DFT results

formula	symmetry	case	method	remark	result
monoclinic HfO2	P21/c	C on O's site next to a vacancy of O, charge +1, spin 1/2, on the O site with 4 Hf at a mean 2.20 Å and the O site with 3 Hf at a mean 2.08 Å, about C1 symmetry, nucleus: Hf with 6 O at 2.05 to 2.28 Å and 1 C at 2.37 Å, 2.37 Å from the atom with the most spin	HSE06 hybrid DFT	this charge is never the stable one; the isotropic part lacks core polarization	A_iso(¹⁷⁷Hf) 29.0 MHz; dipolar ¹⁷⁷Hf hyperfine coupling constant T (A∥ = a_iso + 2T) 5.60 MHz
the gas-phase reaction TaCl4(OiPr) → TaCl4 + OiPr	-	-	a collision-limit estimate on ωB97M(2)//PBE0-D3(BJ)	not checked against measurements	log10 of an upper bound on the high-pressure rate constant in s⁻¹ at 200 °C -25.9; log10 of an upper bound on the high-pressure rate constant in s⁻¹ at 300 °C -18.0; log10 of an upper bound on the high-pressure rate constant in s⁻¹ at 400 °C -12.4
C2H5Cl → CH3CHCl + H (gas phase)	-	parent molecule: chloroethane	B2GP-PLYP-D3(BJ)//ωB97X-D3(BJ)	not checked against measurements	dissociation energy at 0 K 4.03 eV
α-cristobalite SiO2(101) with 4.9 single silanols per nm²	-	etch step (*O)SnF3 + HF(g) + H2O(g) → *OH + H2O(g) + SnF4(g) (HF breaking the last Sn-O back bond, with H2O as the proton's relay; once the site has reacted with 2 HF; Sn in place of the reacting Si atom; the site also has a dative bond to *OH), 1.63 nm² cell	HSE06-D3(BJ)//r2SCAN+rVV10	-	calculated thin-slab energy gap before the reaction step, taking surface states into account 6.84 eV; pre-reaction highest occupied energy level of the slab with respect to vacuum -9.62 eV; position of the slab's lowest empty level prior to reaction, with the vacuum level set to zero -2.78 eV
Ta	Im-3m	interstitial F (F(i)) diffusion	r2SCAN + harmonic transition-state theory	not checked against measurements	base-10 logarithm of the diffusivity D (m²/s) at 100 °C -13.9; base-10 logarithm of the diffusivity D (m²/s) at 400 °C -11.0; base-10 logarithm of the diffusivity D (m²/s) at 800 °C -9.6; Arrhenius activation energy E_a of diffusion at 400 °C 0.50 eV; common logarithm of the diffusion frequency factor D₀ in m²/s at 400 °C -7.3
TiN(111), with a full layer of O in the places of the next N, and H on one O in three, carrying the product of O-H* + MoO2Cl2 → O-MoO2Cl* + HCl	-	reaction MoO2Cl* + H2 → (MoO2Cl·H2)* (with its H-H bond parted), 0.93 nm² supercell	RPBE//r2SCAN+rVV10	not checked against measurements; other bonds change too	ΔE_TS (vs. separated reactants) 2.29 eV; highest barrier measured from an on-path minimum 1.87 eV; energy of the adsorbed products relative to the separated reactants, with surface annealing -0.48 eV
(NH2 + H)/AlN(10-10) (one Al-NH2 bond per top Al, one N-H bond per top N)	-	Al atom (in AlClH2N; bonded to N and Cl, and to 2 N of the surface) of the adsorbed product of the step N-AlMeCl* + NH3 → N-AlCl(NH2)* + CH4 (earlier: AlMe2Cl monomer binds at N-H and loses Me as CH4), adsorbate coverage of 1.08 per nm²	HSE06 ΔSCF on r2SCAN+rVV10 geometries	its lab check passed, but had no case like this; its calibration, in a metal, may not carry over; the product may have lower forms	aluminum 2p3/2 ionisation energy referred to the adsorbate-free surface's vacuum level after calibration against a single measured line 78.08 eV
a-InGaZnO4 (cooling rate 270 K/ps)	-	Ga atom (bonded to 4 O; 3.61 Å from the defect) at an O vacancy holding two H (charge +2; as one H on metal and a hydroxyl; the missing O was bonded to 2 In and 2 Zn; nearest metals Zn at 1.7 Å, Zn at 1.9 Å, In at 2.9 Å, In at 3.4 Å and Ga at 3.5 Å)	r2SCAN meta-GGA	not checked against measurements; a learned potential made the glass; includes a lasting rearrangement of the glass; without the cell's charged background, about 0.2 eV higher per unit of positive charge; with the core hole its sign may differ	Ga 1s XPS binding energy shift (initial-state approximation) referenced to the mean of all Ga sites in the defect-free film -0.22 eV; initial-state ΔBE(Ga 1s) vs. the same atom without the defect -0.11 eV